With HSE, we obtain for AuCd-type MoPt (under uniaxial strain of +0.5% in the [100] direction) a density of states within about 0.2 eV of the Fermi level of 0.405 states/eV per atom, a mean Fermi velocity of 5.734 10⁵ m/s, an energy relative to the unstrained cell of 0.675 meV/atom and a uniaxial stress, positive in tension of 2.748 GPa. With GGA-PBEsol, we obtain for Zr<sub>2</sub>TaMn<sub>3</sub> [#123] a density of states within about 0.2 eV of the Fermi level of 0.937 states/eV per atom and a spin polarisation near the Fermi level of -19.37 %. With r²SCAN, we obtain for Cu<sub>4</sub>ZnAl [#2] a density of states within about 0.2 eV of the Fermi level of 0.253 states/eV per atom. Calculations on Ir<sub>3</sub>Pt<sub>2</sub>Ag [#8] with LDA yield a density of states within about 0.2 eV of the Fermi level of 1.155 states/eV per atom. Calculations on WTaMoCo5 [Cm] with HSE yield a density of states within about 0.2 eV of the Fermi level of 0.481 states/eV per atom. With WC, we obtain for TaPd [#129] (under uniaxial strain of +1% in the [100] direction) a density of states within about 0.2 eV of the Fermi level of 0.565 states/eV per atom and a mean Fermi velocity of 4.408 10⁵ m/s. Calculations on La<sub>4</sub>GeSi<sub>3</sub> [#25] (biaxially strained by -0.75% in the (001) plane) with r²SCAN yield a density of states within about 0.2 eV of the Fermi level of 0.852 states/eV per atom, an energy relative to the unstrained cell of 1.258 meV/atom and a mean in-plane stress, positive in tension of -1.070 GPa. With revTPSS, we obtain for Au<sub>4</sub>Ga<sub>3</sub>Bi<sub>3</sub> [#156] (fixed Au<sub>4</sub>Ga<sub>3</sub>Sb<sub>3</sub> cell) a density of states within about 0.2 eV of the Fermi level of 0.368 states/eV per atom. With r²SCAN, we obtain for Ba2PtNiS6 [Fm-3m] (at 1 GPa) a density of states within about 0.2 eV of the Fermi level of 1.046 states/eV per atom. With r²SCAN+rVV10, we obtain for MoW<sub>2</sub>Se<sub>3</sub>Te<sub>3</sub> [#156] (at 4 gigapascals) a density of states within about 0.2 eV of the Fermi level of 0.325 states/eV per atom. Calculations on Ta<sub>2</sub>Ag<sub>3</sub> [#139] (fixed Ta<sub>2</sub>Cu<sub>3</sub> cell) with LDA yield a density of states within about 0.2 eV of the Fermi level of 0.642 states/eV per atom. Calculations on AlB2-type BaGa<sub>2</sub> [#191] with MGGAC yield a density of states within about 0.2 eV of the Fermi level of 0.525 states/eV per atom and a mean Fermi velocity of 3.154 10⁵ m/s.